DFT-HSE06 gives Ti on the Hf site (Ti_{Hf}) in polar orthorhombic HfO2 (Pca21, #29) (charge -2, spin 1, about C1 symmetry, nucleus: Hf with 7 O at 2.06 to 2.23 Å, 3.38 Å from the atom with the most spin) (remark: the electron may be partly the host's own) a spin-up minus spin-down electron count in the atom's Voronoi cell of 0.009 electrons and a d-orbital spin population in the atom's PAW sphere of 0.008 electrons.